Simulation summary

Formula & Space group & System & Functional & Result \\
\hline
V2NbMoTe8 & Pmm2 & neutral V vacancy (site 2 of 2), 24-atom cell & PBEsol+DMFT & largest long-lived d-shell local moment in the paramagnetic state 0.524 Bohr magnetons; instantaneous d-shell moment (maximum over sites) 1.961 Bohr magnetons \\
RuNbO4 & R-3m & - & PBEsol+DMFT & largest long-lived d-shell local moment in the paramagnetic state 0.747 Bohr magnetons; instantaneous d-shell moment (maximum over sites) 1.470 Bohr magnetons \\
Fe$_5$GaGe$_2$ & I4/mmm & neutral Ge-on-Ga antisite (Ge$_{Ga}$), calculated in a cell of 32 atoms & PBEsol+DMFT & largest long-lived d-shell local moment in the paramagnetic state 2.300 Bohr magnetons; instantaneous d-shell moment (maximum over sites) 2.573 Bohr magnetons \\
SrV$_3$O$_7$ & Pmmn & substitutional Fe impurity at the vanadium site (Fe$_{V}$) (10-fold site), Fe doping level: 16.7% & PBEsol+DMFT & largest long-lived d-shell local moment in the paramagnetic state 4.624 Bohr magnetons; instantaneous d-shell moment (maximum over sites) 4.660 Bohr magnetons \\
A15 Nb3Al & Pm-3n & - & PBEsol+DMFT & largest long-lived d-shell local moment in the paramagnetic state 0.181 Bohr magnetons; instantaneous d-shell moment (maximum over sites) 1.744 Bohr magnetons \\
Rb$_2$NiBr$_5$(100) slab & I4mm & thickness t = 7.4 Å & PBEsol+DMFT & largest long-lived d-shell local moment in the paramagnetic state 1.092 Bohr magnetons; instantaneous d-shell moment (maximum over sites) 1.428 Bohr magnetons \\
Ti$_8$Al$_2$C$_3$N$_3$ & P3m1 & - & PBEsol+DMFT & largest long-lived d-shell local moment in the paramagnetic state 0.103 Bohr magnetons; instantaneous d-shell moment (maximum over sites) 1.553 Bohr magnetons \\
Hf$_2$Nb$_4$CN$_5$ & P3m1 & neutral missing Hf atom (V$_{Hf}$) (next to 6 N), calculated in a cell of 48 atoms & PBEsol+DMFT & largest long-lived d-shell local moment in the paramagnetic state 0.077 Bohr magnetons; instantaneous d-shell moment (maximum over sites) 1.622 Bohr magnetons \\
Fe3GaAl2 & P4/mmm & (101) surface, 10.8 Å film & PBEsol+DMFT & largest long-lived d-shell local moment in the paramagnetic state 2.218 Bohr magnetons; instantaneous d-shell moment (maximum over sites) 2.519 Bohr magnetons \\
TiMn$_2$Ga$_3$(100) slab & Cmmm & thickness t = 3.8 Å & PBEsol+DMFT & largest long-lived d-shell local moment in the paramagnetic state 2.700 Bohr magnetons; instantaneous d-shell moment (maximum over sites) 3.107 Bohr magnetons \\
KAgRuCl$_6$ & P312 & substitutional Se impurity at the Cl site (Se$_{Cl}$), Se doping level: 16.7% & PBEsol+DMFT & largest long-lived d-shell local moment in the paramagnetic state 0.646 Bohr magnetons; instantaneous d-shell moment (maximum over sites) 1.527 Bohr magnetons \\
PdV$_2$S$_2$Se$_4$ & C2/m & ultrathin sheet, 1-layer slab & PBEsol+DMFT & largest long-lived d-shell local moment in the paramagnetic state 0.107 Bohr magnetons; instantaneous d-shell moment (maximum over sites) 1.776 Bohr magnetons; m*/m$_{band}$ 1.138 \\
CoIn$_4$ & Pm$\bar{3}$m & - & PBEsol+DMFT & largest long-lived d-shell local moment in the paramagnetic state 0.155 Bohr magnetons; instantaneous d-shell moment (maximum over sites) 1.348 Bohr magnetons; m*/m$_{band}$ 1.204 \\
BaPdAs & P-6m2 & (11-20) surface, 10.8 Å film & PBEsol+DMFT & largest long-lived d-shell local moment in the paramagnetic state 0.031 Bohr magnetons; instantaneous d-shell moment (maximum over sites) 0.665 Bohr magnetons; m*/m$_{band}$ 1.007 \\
Cs$_2$NbCl$_4$I$_2$(100) slab & I4/mmm & thickness t = 7.7 Å & PBEsol+DMFT & largest long-lived d-shell local moment in the paramagnetic state 0.951 Bohr magnetons; instantaneous d-shell moment (maximum over sites) 1.636 Bohr magnetons \\
SrMoGeO5 & C2/c & neutral O vacancy (site 1 of 3), 32-atom cell & PBEsol+DMFT & largest long-lived d-shell local moment in the paramagnetic state 2.754 Bohr magnetons; instantaneous d-shell moment (maximum over sites) 2.951 Bohr magnetons \\